Within GGA-PBEsol, rhombohedral Ti3N2 (space group R-3c) is found to have a ρ_calc of 5.23 g cm⁻³, an energy relative to the most stable decomposition products of 44 meV per atom and a Fermi-level density of states of 0.39 per eV per atom.
In the lab, CaGe2O5 (phase not stated) shows a density of 4.86 g/cm³. CaGe2O5 (space group Cmce) was studied in r²SCAN, where its ρ_calc equals 5.05 g cm⁻³, its energy relative to the most stable decomposition products equals 100 meV per atom and its crystal binding energy relative to isolated atoms equals 5.19 eV/atom.
hexagonal Na3BaGe3 (space group P6_3/m) was studied in r²SCAN, where its ρ_calc equals 3.35 g cm⁻³, its energy relative to the most stable decomposition products equals 13 meV per atom, its crystal binding energy relative to isolated atoms equals 2.77 eV/atom and its Fermi-level density of states equals 0.38 per eV per atom.
Within r²SCAN, rhombohedral SrSn3 (space group R-3m) is found to have a ρ_calc of 6.21 g cm⁻³, an energy relative to the most stable decomposition products of 63 meV per atom, a crystal binding energy relative to isolated atoms of 3.28 eV/atom and a Fermi-level density of states of 0.41 per eV per atom.
LaGaOS2 (space group Pbcm) was studied in r²SCAN, where its ρ_calc equals 5.16 g cm⁻³, its energy relative to the most stable decomposition products equals 13 meV per atom and its crystal binding energy relative to isolated atoms equals 5.26 eV/atom.
Zr3Zn3O (space group Fd-3m) was studied in GGA-PBEsol, where its ρ_calc equals 7.50 g cm⁻³, its energy relative to the most stable decomposition products equals -18 meV per atom and its Fermi-level density of states equals 0.74 per eV per atom.
rhombohedral Mg7Au2Sn (space group R-3m) was studied in r²SCAN, where its ρ_calc equals 5.48 g cm⁻³, its energy relative to the most stable decomposition products equals 157 meV per atom, its crystal binding energy relative to isolated atoms equals 2.46 eV/atom and its Fermi-level density of states equals 0.28 per eV per atom.
Within r2SCAN+U, SmCu3Fe4O12 (space group Im-3) is found to have a ρ_calc of 6.23 g cm⁻³ and an energy relative to the most stable decomposition products of 28 meV per atom.